With r²SCAN, we obtain for the (100) surface of SrLaRh4 (F-43m) (ending in Sr over 2 Rh and, on the other side, ending in 2 Rh over La) an average surface energy of the two slab faces of 1.53 J m⁻² and a mean tensile surface stress τ (in-plane average) of 2.4 N/m.
With r²SCAN+rVV10 with HSE06 band edges, we obtain for a vacancy on the Te sublattice (V$_{Te}$) in Ga4 Ge1 Sb2 Te1 (I$\bar{4}$2m) (remark: further charges may be stable) an E(0/2+) - E$_{VBM}$ of 0.07 eV and an E$_{CBM}$ - E(0/2+) of 0.84 eV.
Calculations on a F atom occupying an O lattice site (F$_{O}$) in O8 P2 Sn1 Sr1 Zn1 (P$\bar{1}$) (Wyckoff site 2i, x = 0.17, y = 0.49, z = 0.39) with r²SCAN with HSE06 band edges yield a number of unpaired electrons (q = +1) of 0.00, a number of unpaired electrons (q = 0) of 1 and a number of unpaired electrons (q = -1) of 0.00.
With HSE06, we obtain for Br6 In1 Y1 (C2) a computed monolayer bandgap E$_{g}$ of 4.12 eV.
With PBE0, we obtain for a Hf–O defect pair (Hf$_{Al}$–O$_{N}$) in wurtzite aluminum nitride (P6$_{3}$mc) an E(+/2+) - E$_{VBM}$ of 4.37 eV, an E(0/+) - E$_{VBM}$ of 4.58 eV, an E(-/0) - E$_{VBM}$ of 5.25 eV and an E(2-/-) - E$_{VBM}$ of 5.63 eV.
With r²SCAN, we obtain for the (20-1) surface of Ti2FeSi2 (C2/m) (ending in Ti over Si, Ti and Si) a magnetization integrated within the sphere around each topmost Fe atom of 1.66 μB.
Calculations on O on Te's site in LaGaTe2 (P21/m) (site 2e at 0.7 0.25 0.42) with r²SCAN+rVV10 with HSE06 band edges (remark: further charges may be stable) yield a number of unpaired electrons (q = 0) of 0.00, a number of unpaired electrons (q = -2) of 0.00, a number of unpaired electrons (q = -3) of 1 and a number of unpaired electrons (q = -4) of 0.00.
With r²SCAN, we obtain for the (001) face of Ca1 Cu1 Si3 Sr1 (Fmmm) (terminated by a half layer of Sr over 2 Si) an E$_{vac}$ − E$_{F}$ of 2.61 eV.
Calculations on a dilute O atom occupying a B lattice site (O$_{B}$) in tetragonal dichromium boride with r²SCAN yield an enthalpy of dissolution per solute atom at saturation of 4.36 eV and a solute misfit volume of 0.1 Å³ per solute atom.
With r²SCAN on a learned potential's paths, we obtain for Cu vacancy hopping in eta′-Cu$_{6}$Sn$_{5}$ (path: the easiest) a barrier height for migration of 1.04 eV.
With HSE06, we obtain for the (110) face of Ir1 O12 Sr4 Ti3 (P4/m) (terminated by 2 O over Ti$_{3}$IrO$_{4}$, from the bulk band edges) an electron affinity (EA) of 4.59 eV.
Calculations on Gd1 Ir2 (Fd$\bar{3}$m) with r²SCAN yield a magnetization M of 2.35 μB/atom. In the lab, Gd1 Ir2 (Fd-3m) shows a saturation moment per atom of 2.3 μB (MgCu2 type, 0 K).